| compound | system | functional | remark | Al-Cl separation at the saddle point (bond formed in the reaction) [angstrom] | Cl–Cl distance at the saddle point, bond broken by the reaction [angstrom] | lower bound on ν‡, the imaginary frequency at the saddle point [1/cm] |
|---|---|---|---|---|---|---|
| bare AlN(10-10) | etch step *AlCl2 + Cl2(g) → *AlCl2-Cl + Cl (on 1 Al and 1 N), where Cl is shared with Al (Cl2 splitting its Cl-Cl bond; once the site has reacted with 2 Cl2), 0.93 nm² cell | r²SCAN+rVV10 | the saddle covers only a later part of the step | 2.69 | 4.53 | 32 |